First-principles data

With HSE06, we obtain for orthorhombic KRbCo$_{4}$Se$_{4}$ (potassium rubidium cobalt selenide) (Cmmm) (remark: doubtful) a ΔE$_{mix}$ vs. I4/mmm RbCo$_{2}$Se$_{2}$ and I4/mmm KCo$_{2}$Se$_{2}$ of 1.636 meV atom⁻¹.